Simulation summary

## Si(100)-(2×1), with one H on each dimer atom, reaction Si-H* + Zr(NEtMe)4 → Si-NEtMe* + ZrH(NEtMe)3 (ligand's swap with surface hydrogen), 1.18 nm² cell
HSE06-D3(BJ)//r2SCAN+rVV10 results
remark: its k-points omit Γ, so the gap may be too wide
calculated initial band gap E_g of the thin slab with its surface states: 2.12 eV
vacuum-aligned highest occupied eigenvalue of the initial slab: -5.51 eV
vacuum-referenced LUMO level of the slab prior to the reaction: -3.39 eV
calculated thin-slab band gap with surface states for the product surface after any gaseous product has desorbed: 2.01 eV
position of the slab's highest filled level on the vacuum scale following the reaction and release of any volatile product: -5.11 eV
post-reaction slab LUMO (vs. vacuum, any volatile product removed): -3.09 eV

## SiO2(101) (α-cristobalite, 4.9 single silanols/nm²), reaction Al-O-H* + SiCl4 → Al-O-SiCl3* + HCl (next cycle's ligand exchange; following O-H* + AlMe3 → O-AlMe2* + CH4 and then O-AlMe2* + H2O → O-AlMe(OH)* + CH4 and then O-AlMe(OH)* + H2O → O-Al(OH)2* + CH4; the grafted Al is bonded to one O and one OH of the surface), 1.63 nm² supercell
HSE06-D3(BJ)//r2SCAN+rVV10 results
remark: the starting surface has a lower form
calculated initial band gap E_g of the thin slab with its surface states: 7.21 eV
vacuum-aligned highest occupied eigenvalue of the initial slab: -8.46 eV
vacuum-referenced LUMO level of the slab prior to the reaction: -1.25 eV
calculated thin-slab band gap with surface states for the product surface after any gaseous product has desorbed: 7.52 eV
position of the slab's highest filled level on the vacuum scale following the reaction and release of any volatile product: -8.93 eV
post-reaction slab LUMO (vs. vacuum, any volatile product removed): -1.41 eV

## hydrogen-terminated germanium (111) with one Ge-H bond per top-layer atom, etch step (*Ge)GeH2F → *GeH + GeHF(g) (GeHF leaving), 1.25 nm² surface cell
HSE06-D3(BJ)//r2SCAN+rVV10 results
remark: its k-points omit Γ, so the gap may be too wide
calculated energy gap E_g of the thin slab with its surface states prior to the reaction: 1.82 eV
pre-reaction highest occupied energy level of the slab with respect to vacuum: -5.00 eV
E_LUMO − E_vac of the slab before reaction: -3.18 eV
calculated gap between the highest occupied and lowest unoccupied levels of the thin slab at the TS, including surface states: 1.73 eV
calculated E_LUMO − E_HOMO of the reacted thin slab (surface states counted, any gas product removed): 1.82 eV
highest occupied eigenvalue of the reacted slab, referenced to the vacuum level, with no gas-phase products present: -4.87 eV

## (0001) surface of α-Al2O3, hydroxylated with 15.3 bridging OH per nm², reaction O-H* + SnMe(NMe2)3 → O-SnMe(NMe2)2* + HNMe2 (first ligand exchange), 1.37 nm² supercell
HSE06-D3(BJ)//r2SCAN+rVV10 results
remark: other bonds change too
calculated thin-slab band gap with surface states for the product surface after any gaseous product has desorbed: 4.75 eV
position of the slab's highest filled level on the vacuum scale following the reaction and release of any volatile product: -5.50 eV
post-reaction slab LUMO (vs. vacuum, any volatile product removed): -0.75 eV

## β-Si3N4(0001) with respective NH2 and NH surface densities of 6.0 and 6.0 nm⁻², reaction N-H* + GeF4 → N-GeF3* + HF (first ligand exchange), 1.50 nm² supercell
HSE06-D3(BJ)//r2SCAN+rVV10 results
calculated initial band gap E_g of the thin slab with its surface states: 4.14 eV
vacuum-aligned highest occupied eigenvalue of the initial slab: -4.86 eV
vacuum-referenced LUMO level of the slab prior to the reaction: -0.73 eV
calculated gap between the highest occupied and lowest unoccupied levels of the thin slab at the transition state (surface states included): 4.36 eV
calculated thin-slab band gap with surface states for the product surface after any gaseous product has desorbed: 4.33 eV
position of the slab's highest filled level on the vacuum scale following the reaction and release of any volatile product: -5.62 eV

## Si0.5Ge0.5(100)-(2×1):F (one F per dimer atom), etch step H(g) → H (on the site's neighbour Si), with the surface's Ge-Si parted (the first reaction of H• near the Si-Si back bond of (*GeF)(*Si)2SiF), near the site: one Si that starts bonded to Si at 2.35, Ge at 2.40, Ge at 2.40 and Ge at 2.40 Å, 1.22 nm² cell
HSE06-D3(BJ)//r2SCAN+rVV10 results
remark: its k-points omit Γ, so the gap may be too wide; one random arrangement of the alloy
calculated energy gap E_g of the thin slab with its surface states prior to the reaction: 1.82 eV
pre-reaction highest occupied energy level of the slab with respect to vacuum: -7.38 eV
E_LUMO − E_vac of the slab before reaction: -5.55 eV
calculated bandgap of the thin slab with surface states in the adsorbed-product configuration: 0.81 eV

## (001) surface of monoclinic HfO2, hydroxylated with 7.6 bridging OH per nm², reaction O-H* + O-ZnEt* → (O)2Zn* + C2H6 (later ligand exchange; following O-H* + ZnEt2 → O-ZnEt* + C2H6; the grafted Zn is bonded to two O and one OH of the surface), 1.06 nm² supercell
r2SCAN+rVV10 results
calculated initial band gap E_g of the thin slab with its surface states: 3.57 eV
calculated gap between the highest occupied and lowest unoccupied levels of the thin slab at the transition state (surface states included): 3.88 eV
calculated thin-slab band gap with surface states for the product surface after any gaseous product has desorbed: 3.58 eV